DFT results

When the Au_Si–Bi_Si center in diamond cubic elemental silicon [Fd-3m] (charge +1, spin 3/2, about C3v symmetry, nucleus: Au with 3 Si at 2.41 Å and 1 Bi at 2.75 Å, part of the defect and with the most spin) is calculated with r²SCAN on HSE06 geometries (remark: transition-metal guests' couplings missed their lab check; the ground state is unsure; the orbital term is left out, and may be large), the ¹⁹⁷Au Fermi contact term a_iso is 9.18 MHz and the ¹⁹⁷Au hyperfine anisotropy parameter (A_∥ − a_iso)/2 is -4.36 MHz.